* NbN (P-62m): r²SCAN E_form -1.34 eV atom⁻¹; vs experiment: NbN (ε, hexagonal, P63/mmc): formation enthalpy = -236.6 kJ/mol, or -1.226 eV/atom
* Ca₂HfO₆Zr (P4₂/n): r²SCAN mean atomic volume 13.0 Å^3/atom
* nickel (111)/polar orthorhombic hafnia-type zirconia (110) stack: r2SCAN+rVV10 (remark: this method failed a lab check: a work of adhesion's change between two substrates) work of interfacial separation per unit area 1.83 J m-2, work of adhesion W_ad (at most 2γ_metal) 1.83 J m-2, contact angle θ 105 degrees; vs experiment: Ni on ZrO2: work of adhesion = 0.9 J/m² (liquid metal)
* Pt(001) on Hf-ended SrHfO3(101) (orthorhombic perovskite structure): r2SCAN+rVV10 with HSE06 band edges electron injection barrier 3.31 eV